Computed values

r2SCAN predicts that FePb (space group P6/mmm) has a total magnetic moment per atom of 1.27 Bohr magnetons per atom. HSE06 gives a thin film exposing the (111) face of Cs2MnBr6 (slab thickness of about 12 Å, indexed in the ordered cell, Cs atoms nearest the surface replaced with Tl) a total magnetic moment per atom of 0.33 Bohr magnetons per atom.